First-principles data

## CH3F adsorbed on Si-terminated MnP-type RhSi(011) (axes b < a < c)
optB88-vdW//rev-vdW-DF2 results
remark: the same calculation in rev-vdW-DF2 missed its lab check on binding energies
Gibbs free energy change on adsorption (harmonic) at 200 °C and 10 Pa: 0.68 eV
Gibbs free energy change on adsorption (harmonic) at 300 °C and 10 Pa: 0.87 eV
Gibbs free energy change on adsorption (harmonic) at 400 °C and 10 Pa: 1.07 eV

## amorphous Zr2Al2O7, reaction Al-O + NH3 → Al-NH2 + H-O of one molecule with one Al-O bond, lowest found in a search over such bonds
rev-vdW-DF2 on r²SCAN+rVV10 geometries results
remark: the same calculation in r2SCAN+rVV10 missed its lab check on reaction energies; a learned potential made the glass; the search is unsure in glasses with a metal; the attacked bond doesn't fully break
reaction energy relative to the gas-phase molecule and the pristine glass (negative = exothermic): 0.40 eV

## V_O in a-In-Ga-Zn-O (In:Ga:Zn = 4:2:3), N = 168 atoms, sample 4
DD-PBE0 + transition-state theory with r²SCAN prefactors results
remark: a learned potential made the glass; not checked against measurements
log10 D (cm²/s) at 100 °C, q = +2: -18.7
log10 D (cm²/s) at 200 °C, q = +2: -15.2
log10 D (cm²/s) at 300 °C, q = +2: -12.9
log10 D (cm²/s) at 400 °C, q = +2: -11.3

## third transition state in the aqueous cleavage of the Si-N bond of Si(NH2)3-NHSiH3 (a cluster model of silicon nitride) by two HF, 3 further explicit waters, etchant at 1 mol/L, its parts already together, associative path; at this point: Si-F forms
B3LYP-D4/C-PCM results
Si–N_LG distance (LG: leaving group): 1.742 Å
abs(ν_imag): 108 1/cm
Si-F distance (forming bond): 2.405 Å
∠(incoming group···central atom–leaving group): 173 °

## tetragonal PbTiO3 (space group P4mm), Ru on Pb's site, with the pure elements as reservoirs
DFT-HSE06 results
remark: a hybrid suits this metal reservoir poorly; not checked against measurements
formation energy (EF = Eg/2): 2.32 eV
lowest-formation-energy charge state at midgap: 0.00 e
defect formation energy at the valence band maximum (q = +4): -1.06 eV
defect formation energy at the valence band maximum (q = +1): 0.76 eV
defect formation energy at the valence band maximum (q = 0): 2.32 eV
defect formation energy at the valence band maximum (q = -1): 4.29 eV

## CH3CH* → CH3* + CH* on the Si-terminated TiSi(210) surface (b < c < a)
rev-vdW-DF2 results
remark: this method missed its lab check
reaction barrier measured from the adsorbed reactant: 1.71 eV

## PO* + * → O* + P* on Si-terminated CoSi2(111), with * a surface site
harmonic transition-state theory on RPBE//rev-vdW-DF2 results
log10 of the forward rate constant in s⁻¹ at 200 °C: 3.3
log10 of the forward rate constant in s⁻¹ at 300 °C: 5.0
log10 of the forward rate constant in s⁻¹ at 400 °C: 6.2
log10 of the reverse reaction rate per site in s⁻¹ at unit coverages and 300 °C: 8.8

## gas-phase ligand exchange Pt(acac)2 + SiH2Cl2 → Pt(acac)Cl + SiH2ClOC(CH3)(CHC(CH3)(O)), acac: acetylacetonate
PW6B95-D3(BJ)//ωB97X-D3(BJ) results
remark: not checked against measurements
enthalpy of the singlet transition state for step 1 of 2 relative to the separated reactants at 298 K: 106.8 kJ/mol